Crystal; System; Method; Intrinsic atomic orbital charge on the leaving Sb [e]
aqueous-phase intermediate in acid hydrolysis of the Al-Sb bond of cluster Al(OH)2(H2O)-SbH2 (AlSb model) with H3O⁺; "3 further explicit waters, etchant at 1 mol/L, hydrolysis; at this point: with the bond broken and no new group other than water on the metal"; ωB97M-V/SMD//B3LYP-D4; -0.45